First-principles data

Q: What does GGA-PBEsol give for Y2Au4In3 (P-3m1)?
A: The formation enthalpy is -0.61 eV/atom.

Q: What does GGA-PBEsol give for Co5Ni4 (I4/mmm)?
A: The average DOS within approximately ±0.2 eV of the Fermi level is 1.021 states/eV per atom, the spin polarisation near the Fermi level is -70.18 % and the largest local spin magnetic moment μ_spin is 1.637 μ_B.

Task: estimate the PET-OMat-S (machine-learned potential) result for Na2CuBi3ZrS8 (C2/m, no. 12).
Answer: frequency of the lowest Γ-point optical mode (negative values denote imaginary frequencies) -77.28 cm^-1

Q: What does r²SCAN give for a sheet of Mo2S2SeTe (+1.6% biaxial strain in its plane)?
A: The calculated bandgap is 1.17 eV.

Task: estimate the SevenNet-l3i5 (machine-learned potential) result for cobalt nickel oxide (Co2NiO3) (P-3m1, no. 164) (remark: not the ground state; doubtful: it relaxed to a cell whose proportions differ from the given one's by over 8%; without LO-TO splitting).
Answer: ω_max(Γ) 399 cm^-1

Task: estimate the GGA-PBEsol result for CrFe2Rh intermetallic (I-4m2, no. 119) (remark: doubtful).
Answer: formation enthalpy 0.01 eV/atom

Q: What does GGA-PBEsol give for MnCo2Al intermetallic (Fm-3m, no. 225)?
A: The average DOS within approximately ±0.2 eV of the Fermi level is 0.519 states/eV per atom, the average Fermi velocity is 1.527 10⁵ m/s, the spin polarisation near the Fermi level is 84.57 %, the largest local spin magnetic moment μ_spin is 2.604 μ_B, the spin-orbit-induced magnetic anisotropy energy (positive for an easy axis) is 0.000 meV/atom and the magnetocrystalline anisotropy energy density (positive for an easy axis) is 0.000 MJ/m³.

Task: estimate the HSE06+D3 result for C10H16N2Se2 (P-1) (at 1 GPa).
Answer: density 1.828 g/cm3, mean nearest-neighbour (NN) spacing 1.154 Å and average first-shell bond length around the Se site 1.899 Å

Q: What does GGA-PBEsol give for manganese silver tin sulfide (Mn2AgSnS4) (I-4, no. 82)?
A: The formation enthalpy is -0.37 eV/atom.

Q: What does r²SCAN give for Ti7C2N5 (C2/m, no. 12) (under an applied pressure of 4 GPa)?
A: The longest N bond length in the first coordination shell is 2.148 Å and the relative change in volume ΔV/V_0 is -1.363 %.

Q: What does HSE give for Ni3Cu3Ga2 intermetallic (Pmmm, no. 47)?
A: The mean atomic volume is 11.7 Å³/atom.

Q: What does optB86b-vdW give for boron triiodide (P63/m, no. 176) (under an applied pressure of 2 GPa)?
A: The directionally averaged hole effective mass (harmonic mean) is 1.231 m₀.